Computed values

* Si, substitutional N neighboring substitutional C (N_Si–C_Si), charge 0, spin 1/2, about C3v symmetry, nucleus: Si with 1 C at 1.90 Å and 3 Si at 2.38 to 2.41 Å, 1.9 Å from the atom with the most spin, mean of 3 alike: hybrid DFT (HSE06) (remark: sensitive to the k-mesh) net spin on the atom (in its Voronoi cell) 0.004 electrons, net s spin on the atom (in its PAW sphere) -0.004 electrons, net p spin on the atom (in its PAW sphere) -0.012 electrons, net d spin on the atom (in its PAW sphere) 0.011 electrons